Simulation summary

| compound | space group | case | method | remark | result | experiment |
|---|---|---|---|---|---|---|
| CuPF4 | R-3m | - | GGA-PBE | doubtful | hole mass (harmonic mean over directions) 2.160 m_e | - |
| Sr3SiSe | P3m1 | at 1 GPa | GGA-PBEsol | - | volume 31.8 Å³ per atom | - |
| orthorhombic AuGaSSe | Pmm2 | - | r2SCAN+rVV10 | - | density of states within about 0.2 eV of the Fermi level 0.103 states/eV per atom | - |
| Ta2Nb5VN8 | P3m1 | at 12 GPa | r²SCAN | - | density of states within about 0.4 eV of the Fermi level 0.319 states/eV per atom | - |
| tetragonal Ba₂TiRuO₆ (barium titanium ruthenium oxide) | P4/mmm | (001) in-plane biaxial strain of -3% | GGA-PBEsol | - | volume 12.1 Å³ per atom | - |
| tetragonal Cu₂NF | P-4m2 | (001) in-plane biaxial strain of -2.4% | GGA-PBEsol | - | density of states within about 0.2 eV of the Fermi level 0.318 states/eV per atom; mean Fermi velocity 3.532 10⁵ m/s | - |
| orthorhombic ordered Ga₀.₂₅Al₀.₇₅As | Amm2 | +3% strain along [100], no Poisson relaxation | HSE06@PBE | - | calculated band gap 1.58 eV | unstrained Ga0.25Al0.75As (alloy, F-43m): band gap 2.0 eV (300 K, indirect, Schottky barrier photoresponse) |
| D023 HfAl₃ | - | [001] axis strained uniaxially by -2% | PET-OMat-S (machine-learned potential) | - | volume 17.0 Å³ per atom | - |
| alpha-MoSi₂ | - | - | PET-MAD-S 1.6 (machine-learned potential) | - | bulk modulus 187 GPa | bulk modulus 191.8 GPa (tetragonal, sample density 5.991 g/cm3, about 96% dense) |
| hexagonal Na₂AuNbO₄ (sodium gold niobium oxide) | P-6m2 | - | GGA-PBE | - | energy of formation -1.50 eV per atom | - |
| rhombohedral ordered In₀.₅GaAl₀.₅O₃ | R3 | - | SCAN | doubtful | hole mass (harmonic mean over directions) 1.678 m_e | - |
| trigonal KAlMo₂O₈ (potassium aluminum molybdenum oxide) | P-3m1 | (0001) in-plane biaxial strain of +2.4% | GGA-PBE | - | volume 17.1 Å³ per atom | - |
| monoclinic ordered Ge₀.₅Si₀.₅O₂ | C2 | under biaxial strain of +1.5% in the (001) plane, other dimensions fixed | HSE06@PBE | - | calculated smallest direct gap 5.740 eV | - |
| monoclinic W₃Mo₂CrN₆ (tungsten molybdenum chromium nitride) | C2/m | (001) in-plane biaxial strain of -1.2% | MACE-MPA-0 (machine-learned potential) | - | volume 9.6 Å³ per atom | - |
| tetragonal Cs₂NaLaCl₆ (cesium sodium lanthanum chloride) | P4/mmm | at p = 8 GPa | r²SCAN | - | volume 27.0 Å³ per atom | - |
| tetragonal VTiTaC₃ (vanadium titanium tantalum carbide) | I4mm | - | GGA-PBEsol | - | volume 10.0 Å³ per atom | - |
| InGaY2N4 | P-42m | - | PET-OMAD-S+D3(BJ) (machine-learned potential) | - | bulk modulus 134 GPa | - |
| SbAlPAs | P3m1 | - | GGA-PBE | - | energy of formation -0.12 eV per atom | - |
| hexagonal intermetallic KCo₂Zn₉ | P6/mmm | at p = 9 GPa | GGA-PBEsol | - | volume 13.6 Å³ per atom | - |
| monoclinic Al₂B₃N₃P₂ | Cm | at p = 20 GPa | LAK | doubtful | hole mass (harmonic mean over directions) 0.440 m_e | - |
| hexagonal LuLaRu₆Si₄ (lutetium lanthanum ruthenium silicide) | P6/mmm | - | PET-OMAD-S (machine-learned potential) | - | energy of formation -0.62 eV per atom | - |
| Y2AlBN4 | Cm | at 10 GPa | PBE0@PBE | - | calculated smallest direct gap 4.138 eV | - |
| CdZnS2 | P3m1 | -2% biaxial strain in the (11-20) plane | PET-OMAD-S (machine-learned potential) | - | volume 21.5 Å³ per atom | - |
| trigonal Al₂GaNP₂ | P3m1 | at p = 1.5 GPa | r2SCAN0 | - | calculated band gap 1.13 eV | - |